Simulation summary

formula & symmetry & system & theory & remark & result \\
\hline
NiSi (nickel monosilicide) & Pnma, orthorhombic & N-O pair (N off-centre on a vacant Ni site and O off-centre on a vacant Ni site), MnP-type, 96-site supercell, r = 2.45 Å (lattice-site spacing 2.65 Å), sharing 1 host neighbour(s), Si neighbours: 4 for N, 3 for O & DFT-r2SCAN & not checked against measurements; may include binding to the vacancies beside the guests; the interaction reaches far, so further shells and periodic images may matter & binding energy Eb (positive values indicate an attractive interaction) 1.788 eV \\
Cu (copper) & Fm3̄m, cubic & Al-Mo pair (Al on Cu's site and Mo on Cu's site), supercell of 108 sites, pair distance 4.42 Å, ideal sites 4.37 Å apart, 2 shared host neighbours & PBEsol on rescaled r²SCAN geometries & the same calculation in r2SCAN missed its lab check on indium's pairs in Cu and Ag & binding energy Eb (positive values indicate an attractive interaction) 0.048 eV \\
one N atom on a free-standing trigonal-prismatic (1H) MoS₂ monolayer with one upper-plane S atom exchanged for O & - & - & rev-vdW-DF2 on r²SCAN+rVV10 geometries & barely checked against measurements & binding energy at the most stable site (relative to the free atom, positive if bound) 1.73 eV \\
one Y atom on free-standing monolayer 1T-HfSe2 with two Se vacancies, one in each face and as close as they can be & - & - & rev-vdW-DF2 on r²SCAN+rVV10 geometries & the same calculation in r2SCAN+rVV10 missed its lab check; the empty opening is metastable & binding energy at the most stable site, relative to the free atom (positive = bound) 4.40 eV; lowest-energy-site energy with respect to an adatom on the pristine monolayer -0.05 eV \\